diffusion of the interstitial N in bulk L12 Al3Sc by RPBE (remark: not checked against measurements) -> migration energy (E_m) 0.90 eV
Al adatom on Al-terminated D513 Ni2Al3(10-10), non-reconstructed surface, lowest-γ termination by RPBE (remark: the same calculation in r2SCAN missed its lab check on pure metals' adatoms) -> energy barrier to migration parallel to [010] 0.62 eV, energy barrier for migration parallel to [010] from the lowest metastable minimum on the path 0.50 eV, migration barrier perpendicular to [010] 0.64 eV
corundum (Al2O3), interstitial Br (Br_i) diffusion, path: the lowest for long-range travel, charge +1 by DFT-PBEsol (remark: not checked against measurements) -> barrier height for migration 1.16 eV
diffusion of the interstitial H along the Σ5 (310)[001] symmetric tilt grain boundary in diamond-cubic Si, charge state -1 by DFT-HSE06 (remark: not checked against measurements; no finite-size charge correction) -> [001] migration barrier 0.53 eV, [1-30] migration barrier 0.96 eV, lowest-direction migration energy relative to bulk 0.07 eV